Calculated properties

MgF2(110), reaction Mg* + 2 F* + H(Me2amd)(g) → Mg vacancy + MgF(Me2amd)(g) + HF(g) (Me2amd = N,N'-dimethylacetamidinate) at a top Mg atom (originally bonded to 5 F), periodic surface cell, 1.58 nm² in area | HSE06-D3(BJ)//r2SCAN+rVV10 (remark: r2SCAN+rVV10 missed its lab check on which materials etch) | overall reaction energy, normalised to the number of atoms removed: 5.82 eV
HfF4(100), reaction Hf* + 4 F* + 2 THF(g) → Hf vacancy + HfF4(THF)2(g) at a top Hf atom (originally bonded to 6 F), periodic surface cell, 1.52 nm² in area | rev-vdW-DF2//r2SCAN+rVV10 (remark: not checked against measurements) | overall reaction energy, normalised to the number of atoms removed: 0.96 eV
fluorinated (-111) facet of m-HfO2 carrying 18.3 F per square nanometre, reaction Hf* + 4 F* + 4 Hhfac(g) → Hf vacancy + Hf(hfac)4(g) + 4 HF(g) at a top Hf atom (originally bonded to 6 F; already out on the surface, 6.3 Å from its lattice site), 1.31 nm² supercell with the surface rebuilt | HSE06-D3(BJ)//r2SCAN+rVV10 (remark: r2SCAN+rVV10 missed its lab check on which materials etch; the surface has many rebuilt forms, and lower ones may exist; the surface is metastable, as it has a lower form) | overall reaction energy, normalised to the number of atoms removed: 1.94 eV
BaF2(111), reaction Ba* + 2 F* + pyridine(g) → Ba vacancy + BaF2(py)(g) (py = pyridine) at a top Ba atom (originally bonded to 7 F), periodic surface cell, 1.48 nm² in area | HSE06-D3(BJ)//r2SCAN+rVV10 (remark: not checked against measurements) | overall reaction energy, normalised to the number of atoms removed: 5.12 eV
HfF4(-111), reaction Hf* + 4 F* + SiCl4(g) → Hf vacancy + HfF3Cl(g) + SiFCl3(g) at a top Hf atom (originally bonded to 6 F), periodic surface cell, 1.78 nm² in area | ωB97M-V//r2SCAN+rVV10 (remark: r2SCAN+rVV10 missed its lab check on which materials etch) | overall reaction energy, normalised to the number of atoms removed: 2.61 eV
periodic bulk crystal of ScF3 [Pm-3m], etch reaction ScF3(s) + 2 CH3SH(g) → ScF(SCH3)2(g) + 2 HF(g) | ωB97M-V//r2SCAN+rVV10 (remark: only r2SCAN+rVV10 has a lab check's verdict) | overall reaction energy, normalised to the number of atoms removed: 5.71 eV
fluorine-terminated bixbyite-type Y2O3(111) with a F surface density of 3.1 nm⁻², reaction Y* + 3 F* + CO(g) → Y vacancy + YF3(CO)(g) at a top Y atom (originally bonded to 3 O and 3 F), periodic surface cell, 1.94 nm² in area | ωB97M-V//r2SCAN+rVV10 (remark: not checked against measurements) | overall reaction energy, normalised to the number of atoms removed: 8.52 eV
fivefold-coordinated site on CrF3(01-12), reaction Cr* + 3 F* + 2 Al(CH3)3(g) → Cr vacancy + CrF(CH3)2(g) + 2 AlF(CH3)2(g) at a top Cr atom (originally bonded to 5 F), periodic surface cell, 1.27 nm² in area | rev-vdW-DF2//r2SCAN+rVV10 (remark: r2SCAN+rVV10 missed its lab check on which materials etch; includes a rearrangement of the surface; its electronic state is in doubt) | overall reaction energy, normalised to the number of atoms removed: 3.75 eV
periodic bulk crystal of SnF4 [I4/mmm], etch reaction SnF4(s) + 3 H(Me2amd)(g) → SnF(Me2amd)3(g) + 3 HF(g) (Me2amd = N,N'-dimethylacetamidinate) | rev-vdW-DF2//r2SCAN+rVV10 (remark: only r2SCAN+rVV10 has a lab check's verdict) | overall reaction energy, normalised to the number of atoms removed: 1.44 eV
periodic bulk crystal of LaCl3 [P63/m], etch reaction LaCl3(s) + Hacnac(g) → LaCl2(acnac)(g) + HCl(g) (acnac = 4-iminopent-2-en-2-olate) | ωB97M-V//r2SCAN+rVV10 (remark: only r2SCAN+rVV10 has a lab check's verdict) | overall reaction energy, normalised to the number of atoms removed: 3.45 eV
bare r-SnO2(110) (r = rutile), reaction Sn* + 4 CF3COOH(g) → Sn vacancy holding 4 H + Sn(CF3COO)4(g) at a top Sn atom (originally bonded to 5 O), periodic surface cell, 1.29 nm² in area | HSE06-D3(BJ)//r2SCAN+rVV10 (remark: r2SCAN+rVV10 missed its lab check on which materials etch; sensitive to the slab's thickness) | overall reaction energy, normalised to the number of atoms removed: -1.33 eV
fluorinated β-Ga2O3(010), with 11.6 F per nm², reaction Ga* + 3 F* + CF3COOH(g) → Ga vacancy + GaF2(CF3COO)(g) + HF(g) at a top Ga atom (originally bonded to 3 F and 2 O), 1.37 nm² cell | r2SCAN+rVV10 (remark: this method missed its lab check on which materials etch; the surface is metastable, as it has a lower form) | overall reaction energy, normalised to the number of atoms removed: 4.62 eV
periodic bulk crystal of CdF2 [Fm-3m], etch reaction CdF2(s) + 2 CO(g) → CdF2(CO)2(g) | rev-vdW-DF2//r2SCAN+rVV10 (remark: only r2SCAN+rVV10 has a lab check's verdict) | overall reaction energy, normalised to the number of atoms removed: 2.18 eV